Computed values

| Compound | System | Method | Remark | Stretching force constant between Au and C (the nearest C) [eV/Å²] | Stretching force constant between Au and C (the 2nd nearest C) [eV/Å²] | Stretching force constant between Au and Si (the nearest Si) [eV/Å²] |
|---|---|---|---|---|---|---|
| 4H-SiC | Au in an interstitial position, 4H host, defect charge +1 | r2SCAN | rough, as a distortion around the defect is nearly unstable; its structure depends on the supercell's size | 23.4 | 15.4 | 22.6 |